Calculated properties

Crystal  Symmetry  System  Theory  Remark  Result
Na3Pt4Ge4  I-43m  r2SCAN structure  HSE06  -  mean Fermi velocity vF 7.08 ×10⁵ m/s
Pd2LuSi2  I4/mmm  -  r2SCAN  not checked against measurements  G/A (ballistic) across (001) 0.838 ×10¹⁵ S/m²; G/A (ballistic) across (100) 0.582 ×10¹⁵ S/m²; G/A (ballistic) across (110) 0.556 ×10¹⁵ S/m²; G/A (ballistic) across (101) 0.636 ×10¹⁵ S/m²; G/A (ballistic) across (111) 0.580 ×10¹⁵ S/m²; average Sharvin conductance per unit area over all plane orientations 0.680 ×10¹⁵ S/m²
ZrO2 (amorphous)  -  reaction Zr-O + H2O → Zr-OH + H-O of one molecule with one Zr-O bond, at one 2.05 Å bond picked as typical, with the attacked Zr bonded to 6 O, and the leaving O to 3 Zr at angles of 99° and 125° to the bond  r²SCAN on r²SCAN+rVV10 geometries  the same calculation in r2SCAN+rVV10 missed its lab check on reaction energies; a learned potential made the glass; other bonds change too; the search is unsure in glasses with a metal; the attacked bond doesn't fully break  energy change on reaction, starting from the free gas and the gas-free glass (negative when favoured) 0.24 eV
vapor-phase ligand metathesis of SiCl(CH3)3 with AlH3 giving SiH(CH3)3 and AlH2Cl  -  -  CCSD(T)//ωB97X-D3(BJ)  not checked against measurements  enthalpic barrier at 298 K from infinitely separated reactants along the singlet reaction path 12.8 kJ/mol
alpha-Al2O3  R-3c  P on Al's site, net spin 1 μB at charge +1 and 0 μB at charge 0  HISS  one charge is never the lowest (negative U); such barriers missed their lab check, and real ones can be far lower  classical electron capture barrier at charge +1 from the configuration coordinate diagram 0.73 eV; non-radiative electron-capture barrier by Marcus theory, starting from charge state +1 0.81 eV; ΔEb for hole capture, q = 0 (classical, from potential energy curves along the configuration coordinate) 1.98 eV; ΔEb for h⁺ capture (Marcus), initial charge state 0 1.31 eV
aqueous conversion of [MnCl(OH)(H2O)4] (octahedral, sextet) to [MnCl(OH)(H2O)2] (tetrahedral, sextet)  -  balanced by liquid water  PBE0-D3(BJ)/SMD//B3LYP-D4 with no outer waters  not checked against measurements; a structure keeps a stray imaginary mode  Gibbs energy change under standard-state conditions at 25 °C -21.2 kJ/mol
reaction MoF4(NH2)(g) + e⁻ → MoF3(NH2)⁺(g) + F⁻(g) + e⁻  -  -  PBE0-D3(BJ)//ωB97X-D3(BJ)  not checked against measurements  minimum energy thermochemically required for the reaction at 0 K 9.41 eV
intermediate in the aqueous cleavage of the Al-O bond of Al(OH)F(H2O)-OAl(OH)2(H2O) (a cluster model of Al2O3) by HF with H3O⁺  -  3 further explicit waters, etchant at 1 mol/L, its parts already together, a path on which the metal first binds the new group; at this point: with the bond whole and a new group other than water on the metal  B3LYP-D4/C-PCM  -  length of the Al–O bond to the leaving group 1.917 Å
hydroxylated bixbyite In2O3(111) (3.4 bridging OH nm⁻²)  -  reaction O-H* + O-InMe2* → (O)2InMe* + CH4 (later ligand exchange; following O-H* + InMe3 → O-InMe2* + CH4; the grafted In is bonded to one O and one OH of the surface), 1.78 nm² cell  transition-state theory on r²SCAN+rVV10  this method missed its lab check on barriers; a lower path may exist  common logarithm of the reaction rate constant over the barrier (s⁻¹) at T = 100 °C -4.3; common logarithm of the reaction rate constant over the barrier (s⁻¹) at T = 200 °C -0.6; common logarithm of the reaction rate constant over the barrier (s⁻¹) at T = 300 °C 1.8; common logarithm of the reaction rate constant over the barrier (s⁻¹) at T = 400 °C 3.5
BaTiO3 (barium titanium oxide)  P4mm  tetragonal perovskite structure, in tension along [110], other stresses relaxed  r2SCAN  in r2SCAN the structure is unstable, or nearly so, even before it's strained  true tensile stress σ at ε = 1% 2.67 GPa; true tensile stress σ at ε = 2.5% 6.55 GPa; true tensile stress σ at ε = 5% 12.5 GPa; true tensile stress σ at ε = 7.5% 18.1 GPa; true tensile stress σ at ε = 10% 23.0 GPa; true tensile stress σ at ε = 12.5% 27.5 GPa
face-centred cubic iridium (111) with a thin melt-quenched SiC cap layer  -  layer of 45 atoms per nm², mean of 2 samples, 102 Å² surface cell  LAK + Boltzmann transport  the same calculation in r2SCAN missed its lab check; a learned potential made the layer  1 - p (0 for a specular surface) 0.736; Δρ·d per surface, thick-film limit 4.35 μΩ cm nm
amorphous In-Zn oxide (In:Zn = 1:5)  -  Zn atom (bonded to 4 O; 3.95 Å from the defect) at an O vacancy holding one H (charge -1; as H on metal; the missing O was bonded to 4 Zn; nearest metals Zn at 1.8 Å, Zn at 1.9 Å, Zn at 2.2 Å, Zn at 2.8 Å and Zn at 3.4 Å)  r2SCAN  such values missed their lab check; a learned potential made the glass; it may ionize in a larger cell; metals trap two of the electrons, and in HSE06 such forms are almost never as stable as charge +1  electric quadrupole interaction constant C_Q(⁶⁷Zn) -19.4 MHz; asymmetry ηQ of the quadrupole coupling tensor 0.54
TiSi2 (titanium disilicide)  Cmcm  randomly distributed Ti vacancies, 12.1 per 100 lattice sites, or 36% of the Ti sites  PBEsol  a cell changed shape, which a film might not allow  atomic RMSD from ideal lattice sites 0.20 Å; largest principal strain against the perfect crystal at equal volume (in any cell, uncertain by up to 2 points) 3.1 %
ZnO (zinc monoxide)  -  S-on-O substitution, neutral  PBEsol (partly with r²SCAN force constants) + T-matrix  not checked against measurements  phonon frequency at the scattering resonance 2.4 THz
N2O adsorbed on a free sheet of graphene  -  coverage 0.77 per nm², intact  rev-vdW-DF2//r²SCAN+rVV10  -  adsorption energy E_ads (negative = exothermic) -0.16 eV
anatase TiO2 with 1 In for Ti and 1 interstitial Li in 8 formula units  -  lowest arrangement found, stress-free, space group Cm, the ideal anatase cell's axes a ≤ b  LDA  the same calculation in PBEsol on the r2SCAN+rVV10 structure missed its lab check  aa component of the electronic dielectric tensor 6.39; ε∞ (E ∥ b) 6.25; ε∞ (E ∥ c) 5.84
gaseous [AlMe2(vinyl)]2  -  -  PBE0-D3(BJ)  -  shortest Al-C bond length (center to ligand) 1.961 Å; maximum centre–ligand Al–C bond distance 2.124 Å; IAO atomic charge at the Al center 1.04 e; q(Al) of the central atom from Bader analysis 2.33 e; d(M···M), M = central atom 2.644 Å
InAs (indium monoarsenide)  -  Mo interstitial, in the growth that favours it most, with chemical potentials relative to the elements of -0.04 eV for Mo  r²SCAN+rVV10 with HSE06 band edges  a lower state may be missing; not checked against measurements  energy of formation for net charge +3 with the electron chemical potential at the VBM 2.55 eV; energy of formation for net charge +2 with the electron chemical potential at the VBM 2.68 eV; energy of formation for net charge +1 with the electron chemical potential at the VBM 2.97 eV; E_form (EF at midgap) 3.10 eV
the aqueous equilibrium [Ru(NH3)(H2O)5]³⁺ ⇌ [Ru(NH3)(OH)(H2O)4]²⁺ + H⁺  -  -  PBE0-D3(BJ)/SMD//B3LYP-D4 with 12 explicit outer waters  the same calculation in ωB97M-V/SMD missed its lab check; the method's mean absolute error on like measurements is 2.2 log units  acid ionization constant (pK_a) at 25 °C 2.4
Ir (iridium)  Fm-3m  substitutional Nb impurity  r²SCAN + defect scattering theory  spin-orbit coupling would change it  residual resistivity per atomic percent in the dilute limit 2.53 μΩ cm per at.%
F_O substitution in the TiN(001)/amorphous HfO2/TiN(001) sandwich  -  8.5 Å from the electrode's outer plane at interface 1, in the amorphous HfO2, at a site bonded to 3 Hf, 8.6×10¹³ per cm²  LAK  one site in one model  charge state at the electrode Fermi level 1 e; defect-to-electrode electron transfer (Bader charge analysis) 0.43; QTAIM atomic charge of F -0.83 e
Ga-Zn-O in the amorphous phase (Ga:Zn at. ratio 5:1)  -  Ga atom (neighbours O at 1.85, 1.88, 1.89, 1.93 and 2.26 Å; nearest metal Ga at 3.08 Å; 3.48 Å from the defect) at interstitial H (charge +1; as a hydroxyl; nearest metals Ga at 2.3 Å, Ga at 2.4 Å, Zn at 2.4 Å, Ga at 2.7 Å and Ga at 2.8 Å)  r2SCAN  such values missed their lab check; a learned potential made the glass; the sign means little, as η is near 1  C_Q (e²qQ/h) of ⁷¹Ga 10.0 MHz; asymmetry ηQ of the quadrupole coupling tensor 1
Ca single atom on pristine 1T-phase SnS2 monolayer, free-standing  -  -  rev-vdW-DF2 on r²SCAN+rVV10 geometries  the same calculation in r2SCAN+rVV10 missed its lab check  binding energy at the most stable site, relative to the free atom (positive = bound) 4.82 eV; ΔETS for atom permeation, referenced to the gas-phase atom -2.04 eV
freestanding (111)-oriented Hf0.5Zr0.5O2 thin film 6 cation layers thick, cut from the ferroelectric orthorhombic Pca2_1 phase  -  polar axis c, Hf and Zr in alternate planes, bare  r²SCAN+rVV10  not checked against measurements  interlayer spacing between cation layers 1 and 2 (numbered from the positively polarized surface) 2.951 Å; interlayer spacing between cation layers 2 and 3 (numbered from the positively polarized surface) 2.963 Å; interlayer spacing between cation layers 3 and 4 (numbered from the positively polarized surface) 2.963 Å; interlayer spacing between cation layers 4 and 5 (numbered from the positively polarized surface) 2.958 Å; interlayer spacing between cation layers 5 and 6 (numbered from the positively polarized surface) 2.950 Å